## Sc4S2TeSeH4 [C2/m]
HSE06 results
calculated band gap: 1.72 eV